Simulation summary

Within r2SCAN+rVV10, Ho₃Ga₄ in Immm, No. 71 is found to have a theoretical density of 8.42 g cm⁻³, an energy above the convex hull of competing phases of 4 meV/atom and an electronic density of states at the Fermi level N(EF) of 0.45 per eV per atom.

Within r2SCAN+rVV10, CsP₃O₈ in P-3, No. 147 is found to have a theoretical density of 3.61 g cm⁻³, an energy above the convex hull of competing phases of -3 meV/atom and a cohesive energy of 5.16 eV atom⁻¹.